Within r2SCAN+rVV10, the band of the Si-N stretch of NH2 bonded to Si (mixed with the motion of the slab's own bonds; 2 modes per cell) at the reacting site before the step N-MoF5* + NH3 → N-MoF4(NH2)* + HF (earlier: MoF6 binds at N-H and loses F as HF; one surface proton had also moved) on β-Si$_3$N$_4$(0001) with 6.0 NH$_2$/nm² and 6.0 NH/nm² (simulation cell of 1.5 nm²) (remark: not checked against measurements) is found to have an IR intensity per cell from the dynamic dipole normal to the surface of 23 km/mol.